DFT results

compound, space group, case, functional, remark, result
wurtzite AlN, P63mc, "Y on Al's site, net spin 1 μB at charge +1 and 0 μB at charge 0", HISS, such values missed their lab check, "ΔE_rel at q = +1, initial geometry q = 0 0.86 eV; electron–phonon coupling strength (Huang–Rhys factor) in charge state +1, from the geometry of charge state 0 17; effective phonon energy at charge +1, +1/0 configuration coordinate 43 meV; ΔE_rel at q = 0, initial geometry q = +1 0.93 eV; electron–phonon coupling strength (Huang–Rhys factor) in charge state 0, from the geometry of charge state +1 18; effective phonon energy at charge 0, +1/0 configuration coordinate 46 meV"
monoclinic HfO2, P21/c, "F on O's site next to Lu on Hf's site, on the O site with 3 Hf neighbours at a mean 2.08 Å, net spin 1 μB at charge +1 and 0 μB at charge 0", HSE06, from an extrapolated curve; such values missed their lab check, "ΔE_rel at q = +1, initial geometry q = 0 1.00 eV; electron–phonon coupling strength (Huang–Rhys factor) in charge state +1, from the geometry of charge state 0 32"